Calculated properties

Q: What does rev-vdW-DF2//r2SCAN+rVV10 give for the removal of one surface atom as LaBr3(g) on hexagonal La₂O₃(0001) + 3.3 HBr/nm² (adsorbed on the bare surface) (1.20 nm² slab cell) (remark: not checked against measurements; a rebuilt layer, which a real surface needn't reach; an upper bound)?
A: The removal energy at the easiest site found, with any ligands taken from the surface is 7.73 eV.

Task: estimate the binary-encounter-Bethe (BEB) theory on G0W0 levels//ωB97X-D3(BJ) result for gaseous ZnMe(dmp) (name: (3-dimethylaminopropyl)(methyl)zinc) (remark: not checked against measurements).
Answer: total electron-impact ionization cross section at 70 eV 23.0 Å², total electron-impact ionization cross section at 100 eV 22.7 Å², total electron-impact ionization cross section at 200 eV 18.6 Å², total electron-impact ionization cross section at 500 eV 11.4 Å² and total electron-impact ionization cross section at 1000 eV 7.07 Å²

Task: estimate the rev-vdW-DF2 result for the band of the rock of CH3 bonded to Si (the highest in wavenumber of 3 such; 2 modes per cell) at the reacting site before the step O-H* + O-SiMe2(NMe2)* → (O)2SiMe2* + HNMe2 (earlier: SiMe2(NMe2)2 binds at O-H and loses NMe2 as HNMe2) on OH-terminated amorphous InGaZnO₄ (6.9 OH nm⁻²) (1.2 nm² per periodic cell) (remark: such values missed their lab check in r2SCAN+rVV10; one small patch, and a learned potential made the glass).
Answer: intensity-weighted mean harmonic frequency 829 1/cm

Q: What does HSE06 on r2SCAN geometries give for an In atom (neighbours O at 2.02, 2.10 and 2.30 Å; H at 1.90 Å; nearest metal In at 3.06 Å; 1.77 Å from the defect) at an O vacancy holding one H (charge 0; as H on metal; the missing O was bonded to 3 In; nearest metals In at 1.8 Å, In at 2.3 Å, In at 2.3 Å, Zn at 3.1 Å and In at 3.5 Å) in a-InZnO (In:Zn = 2:1) (remark: not checked against measurements; a learned potential made the glass; it may ionize in a larger cell; this method's Ga and In couplings were 30 to 70% too small in two measured radicals; the isotropic part lacks core polarization; this form is never the stable one in HSE06)?
A: The isotropic ¹¹⁵In HFCC is 789 MHz, the smallest-magnitude principal value of the ¹¹⁵In hyperfine tensor is 721 MHz, the ¹¹⁵In hyperfine coupling tensor principal component (intermediate in magnitude) is 731 MHz and the principal value of A(¹¹⁵In) with the largest magnitude is 915 MHz.

Task: estimate the hybrid DFT (HSE06) result for the Zr_Y-Zr_Y associate in C-type yttrium oxide (most stable geometry for each charge state) (remark: the supercell may bias an open shell's anisotropy; its two charges lie on unlike sites or axes; not checked against measurements).
Answer: (0/-1) charge transition level above the VBM at -1.5% hydrostatic volume change 5.488 eV, (0/-1) charge transition level above the VBM at +1.5% hydrostatic volume change 5.381 eV, ε(0/-1) − E_VBM at -2% (001) biaxial strain, lowest-energy orientation 5.490 eV, ε(0/-1) − E_VBM at +2% (001) biaxial strain, lowest-energy orientation 5.334 eV, Fermi level above E_V at which the stable charge state changes between 0 and -1, for the lowest-energy defect orientation at -1% strain under uniaxial stress along [110] 5.440 eV and Fermi level above E_V at which the stable charge state changes between 0 and -1, for the lowest-energy defect orientation at +1% strain under uniaxial stress along [110] 5.399 eV

Task: estimate the harmonic transition-state theory on optB88-vdW//rev-vdW-DF2 result for the reaction Ir(C2H4)2(acac)* + O* → Ir(CH3C(O)CHC(CH2)O)(C2H4)2* + OH* on Ir(100) (acac: acetylacetonate) (remark: the same calculation in rev-vdW-DF2 missed its lab check on barriers; a bond is so stretched that an adsorbate may be little more than its pieces).
Answer: log10(k_rev/s⁻¹) at 300 °C, per site at unit coverages -1.8

Q: What does r2SCAN+rVV10//rev-vdW-DF2 give for the decomposition of chemisorbed or physisorbed CH₃C(CH₂)CH₃ to surface-bound CH₃C(CH₂)CH₂ and H on Al/Ru-terminated RuAl(110) (remark: the same calculation in rev-vdW-DF2 missed its lab check; the slab's lower magnetic state isn't used)?
A: The energy barrier for the surface reaction from the adsorbed initial state is 0.32 eV and the apparent activation barrier, referenced to the gas-phase reactant is -1.14 eV.

Q: What does HSE06 on r2SCAN geometries give for an O atom (bonded to 3 In and 1 Zn at 1.90 to 2.37 Å) in amorphous mixed oxide of indium, gallium and zinc in the atomic proportions 10:1:1 (quenched sample no. 6, free of defects) (remark: such values missed their lab check; a learned potential made the glass)?
A: The ¹⁷O QCC (C_Q) is -2.11 MHz.

Task: estimate the PBEsol on HSE06 geometries result for a Ga dangling bond (backed by three N) (charge 0; spin moment 1 μB; 0.7 Å into the GaN from the interface at the Ga face (0001) of GaN; nearest its centre are Ga at 0.0 Å, N at 2.0 Å and N at 2.0 Å) in a stack of HfO2 on GaN(0001) (remark: atoms' shifts narrowly missed their lab check; one small model of the interface).
Answer: defect-induced Ga 2p core-level binding-energy shift without final-state effects, for an individual atom 0.0 Å from the defect centre 0.11 eV, defect-induced initial-state N 1s binding-energy shift averaged over 3 atoms 2.0 Å from the defect center 0.03 eV, defect-induced initial-state Ga 2p binding-energy shift averaged over 2 atoms 3.1 Å from the defect center 0.01 eV, defect-induced initial-state Ga 2p binding-energy shift averaged over 4 atoms 3.2 Å from the defect center 0.00 eV, defect-induced initial-state Ga 2p binding-energy shift averaged over 3 atoms 3.3 Å from the defect center 0.02 eV and defect-induced N 1s core-level binding-energy shift without final-state effects, for an individual atom 3.4 Å from the defect centre 0.01 eV

Task: estimate the DFT (r2SCAN) result for Ni migration by the vacancy mechanism in TiN (Fm-3m) (on Ti's site, paired with a vacancy of Ti) (remark: this method missed its lab check).
Answer: activation energy of diffusion at a fixed vacancy concentration 2.89 eV

Task: estimate the HSE06 + one-dimensional multiphonon theory result for the Au_Si-S_Si associate in c-silicon (net spin moment: 1 μB for charge 0, 0 μB for charge -1) (remark: such values missed their lab check badly, and real capture can be far faster).
Answer: electron capture cross-section σ_n at 300 K via direct multiphonon emission, defect charge q = 0 before capture 3.6e-15 cm², electron capture cross-section σ_n at 150 K via direct multiphonon emission, defect charge q = 0 before capture 6.2e-15 cm², electron capture cross-section σ_n at 450 K via direct multiphonon emission, defect charge q = 0 before capture 2.5e-15 cm², nonradiative electron capture coefficient at 300 K, direct multiphonon emission, for a center initially in charge state 0 7.4e-08 cm³/s and E_σ for electron capture near 300 K, initial charge state q = 0 -0.02 eV

Task: estimate the HSE06 (partly with r2SCAN force constants) + T-matrix and Boltzmann transport result for the C_O defect in wurtzite zinc oxide (C relaxed into a vacancy–C_i-like complex with q = +4, phonon–electron scattering omitted, directional avg.) (remark: the same calculation in r2SCAN missed its lab check on dopants that give free carriers; the defect's scattering is probably a little low; from a small supercell, whose images affect the defect strongly; rough, as an atom is too loosely held to be harmonic; the force constants are rough).
Answer: lattice thermal conductivity at 300 K for a defect concentration of 1 × 10¹⁷ cm⁻³ 53.7 W/m·K, phonon thermal conductivity at 300 K and a defect density of 1 × 10¹⁸ cm⁻³ 50.8 W/m·K, k_L (300 K, defect conc. 1e19 cm⁻³) 37.5 W/m·K and lattice heat conductivity for 1 × 10²⁰ defects per cubic centimetre at 300 K 16.6 W/m·K

Task: estimate the r2SCAN with HSE06 band edges result for the Se_O defect in LiNbO3-type lithium tantalate (dopant-favourable growth limit, (Δμ_Se, Δμ_O) = (-0.09, -3.31) eV with respect to the elements) (remark: not checked against measurements).
Answer: E_f(q = +4, E_F = E_VBM) -7.53 eV, E_f(q = +3, E_F = E_VBM) -4.72 eV, E_f(q = +2, E_F = E_VBM) -2.94 eV, E_f(q = +1, E_F = E_VBM) -0.01 eV, E_f(q = 0, E_F = E_VBM) 2.76 eV and formation energy (E_F = E_g/2) 2.50 eV

Task: estimate the TASK result for an S vacancy plus Cl close to the interface between amorphous Al₂O₃ and a MoS₂ monolayer (1.5 Å inside the MoS₂ monolayer, measured from interface 1) (remark: one site in one model; one charge is only metastable; a broken-symmetry spin state; the same calculation in HSE06 missed its lab check).
Answer: energy separation from the monolayer MoS₂ VBM up to the (-1/-2) transition level 2.18 eV

Q: What does RPBE on r2SCAN geometries give for Ir migration by the vacancy mechanism in NiSi (Pnma) (on Ni's site, paired with a vacancy of Ni, axes b < a < c) (remark: not checked against measurements; activation energies built on it missed their lab check)?
A: The E_m along [100] is 2.72 eV, the upper limit on the migration energy for diffusion in all three dimensions is 2.79 eV and the highest transition-state energy among the impurity hops, referenced to the ground-state impurity–vacancy complex is 2.79 eV.

Task: estimate the r2SCAN-D4//ωB97X-D3(BJ) result for the gas-phase dissociative ionization e⁻ + CoCp(CO)(OH2) → CoCp(CO)⁺ + H2O + 2 e⁻ (remark: not checked against measurements; a ground state's spin is unsure).
Answer: thermochemical threshold E_th(0 K) 7.88 eV

Task: estimate the r2SCAN ΔSCF on r2SCAN+rVV10 geometries result for a C atom (bonded to H, 2 C and Mg, and to Ta of the surface; C-C 1.42 to 1.43 Å, C-Mg 2.38 Å, C-surface Ta 2.81 Å) of intact adsorbed MgCp2 on clean c-TaN(100) with a distorted structure (0.65 nm⁻² coverage) (remark: not checked against measurements; the thin slab distorts; the surface is metastable, as it has a lower form; partly dissociated, with a bond stretched by over 18%; the slab is probably too thin, so it may be 0.4 eV off).
Answer: core-level C 1s binding-energy shift (relative to C bonded to H, 2 C and Mg in gaseous MgCp2, after adding the adsorbate-free surface's work function) -1.54 eV, initial-state part of the C 1s shift (relative to C bonded to H, 2 C and Mg in gaseous MgCp2, after adding the adsorbate-free surface's work function) 0.69 eV and final-state (screening) part of the C 1s shift (relative to C bonded to H, 2 C and Mg in gaseous MgCp2, after adding the adsorbate-free surface's work function) -2.23 eV

Q: What does DD-r2SCAN give for the Co_Ga defect in β-gallium oxide (#12) (6-coordinate Ga site, mean Ga–O bond length 2.00 Å, spin-only moments 1 μB (charge +1) and 0 μB (charge 0)) (remark: the spin is unsure; a lower electronic state was found)?
A: The configuration-coordinate difference ΔQ between the q = +1 and q = 0 equilibrium geometries is 1.11 amu^½ Å and the largest atom displacement on changing charge state, +1/0 is 0.06 angstrom.

Task: estimate the DFT (r2SCAN) result for V_Si near the interface of SiO₂ on the polar faces of 4H-SiC, model 4 (in 4H-SiC at a depth of 6.4 Å from its C-face (0001̄) interface with SiO₂ (no. 2), 4 C in the site's first shell) (remark: one site in one model; the defect moves or rebonds away from this site; a broken-symmetry spin state; the same calculation in HSE06 missed its lab check).
Answer: E_t − E_v (+1/0), 4H-SiC 1.60 eV and E_t − E_v (0/-1), 4H-SiC 1.24 eV

Q: What does DD-PBE0 on HSE06 geometries give for the Bi_Ge-P_Ge associate in diamond-cubic germanium (#227) (at the measured lattice, charge +1, spin 1/2, about Cs symmetry, nucleus: Bi with 3 Ge at 2.70 Å and 1 P at 2.76 Å, part of the defect, 2.76 Å from the atom with the most spin) (remark: this charge is never the stable one; the isotropic part lacks core polarization)?
A: The ²⁰⁹Bi isotropic hyperfine coupling constant A_iso is 5902 MHz and the anisotropic ²⁰⁹Bi hyperfine constant b (A∥ = a + 2b) is 79.8 MHz.

Q: What does DFT (r2SCAN) give for an In atom (bonded to 6 O; 2.53 Å from the defect) at interstitial H (charge -1; as a hydroxyl; nearest metals Ga at 2.4 Å, In at 2.5 Å, In at 2.8 Å, In at 3.0 Å and In at 3.6 Å) in amorphous In-Ga-Zn oxide (In:Ga:Zn = 3:2:1) (remark: such values missed their lab check, which had only other elements; a learned potential made the glass; it may ionize in a larger cell; metals trap two of the electrons, and in HSE06 such forms are almost never as stable as charge +1)?
A: The indium-115 quadrupolar coupling C_Q is 121 MHz and the quadrupolar asymmetry parameter η_Q is 0.44.

Task: estimate the CCSD(T)//ωB97X-D3(BJ) result for the protolytic elimination of CH₄ from GaH(CH₃)₂ + H₂ to form GaH₂(CH₃) in the gas phase (remark: the same calculation in ωB97M-V missed its lab check on activation energies; its basis overbinds saddles with such heavy atoms, so the barrier is probably too low).
Answer: activation enthalpy at 298 K relative to the separated reactants on the singlet surface 135.1 kJ mol⁻¹

Q: What does r2SCAN+rVV10 give for a shorted capacitor of wurtzite Al0.67Sc0.33N (0001) between Mo(110) electrodes (8 cation planes thick, ordered alloy with zigzag chains of the rarer cation, at -1% biaxial strain, bcc Mo strained to fit the film, abrupt single-domain model) (remark: not checked against measurements)?
A: The mean out-of-plane polar cation–anion off-centring in the bulk material is 0.54 angstrom.

Q: What does harmonic transition-state theory on RPBE//rev-vdW-DF2 give for the reaction HfF₄* + SiI₃* → HfF₃* + SiFI₃* on HfSi(210) with Si termination (axis convention b < c < a) (remark: an adsorbate has partly split; close to its periodic image, so may depend on the cell's size; a much lower path may exist; only an estimate, as no saddle converged; further bonds break past the saddle)?
A: The log10(k_f/s⁻¹) at 200 °C, per site at unit coverages is -12.6, the log10(k_f/s⁻¹) at 300 °C, per site at unit coverages is -8.2, the log10(k_f/s⁻¹) at 400 °C, per site at unit coverages is -5.1 and the log10(k_rev/s⁻¹) at 300 °C, per site at unit coverages is -3.0.

Task: estimate the PBEsol on r2SCAN geometries result for the recoil ejection of Cl from the surface of amorphous Al₂O₃ bearing OH, reconstructed and then loaded with 3.6 HCl per square nanometre (kick along the outward normal to the Cl atom, which has no covalent bonds to the surface and is outermost, 1.11 nm² cell at 0 K) (remark: not checked against measurements; it's an ion on the surface but leaves neutral, so this includes moving an electron; a learned potential made the glass).
Answer: neutral Cl removal energy at frozen geometry 5.58 eV

Task: estimate the DFT (r2SCAN) result for N on S's site next to Ti on Mo's site in 2H-MoS2 (P63/mmc) (2H polytype, at the measured lattice, charge -1, Cs symmetry, local vibrational mode: the 3rd highest of 5).
Answer: isotopic shift in harmonic frequency on replacing the defect's ¹⁴N with ¹⁵N -15.9 1/cm

Task: estimate the harmonic transition-state theory on r2SCAN+rVV10//rev-vdW-DF2 result for the elementary step CH₂CHCH* → C₂H₂* + CH₂* on CoSi₂(110) with mixed Co/Si termination (remark: the same calculation in rev-vdW-DF2 missed its lab check on barriers).
Answer: log10 k_fwd (s⁻¹) at 200 °C 1.1, log10 k_fwd (s⁻¹) at 300 °C 3.2, log10 k_fwd (s⁻¹) at 400 °C 4.7 and log10(k_rev/s⁻¹) at 300 °C, per site at unit coverages 1.5

Q: What does DFT (r2SCAN) give for an O atom (neighbours Ga at 1.84 Å (which has 4 O), Ga at 1.95 Å (5 O), Ga at 2.06 Å (5 O); 3.13 Å from the defect) at an O vacancy (charge 0; the missing O was bonded to 1 In, 1 Ga and 1 Zn; nearest metals Ga at 1.5 Å, In at 1.6 Å, Zn at 2.2 Å, Ga at 3.3 Å and Ga at 3.6 Å) in amorphous mixed oxide of indium, gallium and zinc in the atomic proportions 1:4:1 (remark: such values missed their lab check; a learned potential made the glass)?
A: The ¹⁷O QCC (C_Q) is 4.43 MHz and the quadrupolar asymmetry parameter η_Q is 0.29.

Task: estimate the DFT (r2SCAN) result for the Arᵢ defect in tungsten carbide (#187) (competing low-energy geometry, Ar_C plus the kicked-out C in an off-lattice position, Ar coordination: 6 W + 3 C, d(Ar–nearest ideal C site) = 0.43 Å) (remark: not checked against measurements; the small cell strains the interstitial, raising its energy).
Answer: ΔE without ZPE vs. the lowest-energy r2SCAN site (Ar next to 6 W and 9 C, host C off-lattice) 0.02 eV

Q: What does HISS give for N on O's site in HfZrO4 (Pc) (on the O site with 2 Hf + 1 Zr neighbours at a mean 2.11 Å, net spin 0 μB at charge +1 and 1 μB at charge 0) (remark: a lower electronic state was found; one charge is never the lowest (negative U); such values missed their lab check)?
A: The ΔE_rel at q = +1, initial geometry q = 0 is 2.46 eV.

Task: estimate the DFT (r2SCAN) result for interstitial F at the coincidence interface of Si-terminated CoSi2(111) with β-Si3N4(0001) (1 solute per 0.49 nm², 4:1 surface unit cell match, twist angle 0°, Si₃N₄ strain -1.2% and -1.2%) (remark: not checked against measurements; an idealized interface, with no sites tried inside the Si3N4; depends on the coverage, as the cell is narrow).
Answer: segregation energy from its most stable form, which pushes one Co off its site into an interstice, in bulk CoSi2 (negative if bound) (most stable site) -1.81 eV

Task: estimate the HSE06 on r2SCAN geometries result for an H atom (neighbours Ga at 1.72 Å (which has 3 O), In at 1.96 Å (5 O); nearest O at 2.59 and 2.69 Å) at an O vacancy holding one H (charge -1; as H on metal; the missing O was bonded to 1 In and 2 Ga; nearest metals In at 1.9 Å, Ga at 2.0 Å, Ga at 2.8 Å, Ga at 3.5 Å and Ga at 3.6 Å) in a-InGaO (In:Ga = 1:5) (remark: such values missed their lab check, which had only other elements; a learned potential made the glass; it may ionize in a larger cell; metals trap two of the electrons, and in HSE06 such forms are almost never as stable as charge +1).
Answer: electric quadrupole coupling constant C_Q of the ²H nucleus 0.071 MHz and quadrupolar asymmetry parameter η_Q 0.10